Calculated properties

a free-standing (-111) film of 6 cation layers cut from monoclinic (P21/c) Hf0.5Zr0.5O2, Hf and Zr in alternate planes, bare, doped with 1 Ca for Hf and 1 O vacancy per 44 Å² cell, dopants in the middle layers / LDA on r2SCAN+rVV10 geometries (remark: not checked against measurements) / solution energy per calcium atom from rock-salt CaO, releasing monoclinic HfO2: 1.529 eV per Ca / magnitude of the change in the vacuum-level step ΔE_vac due to doping: 0.11 eV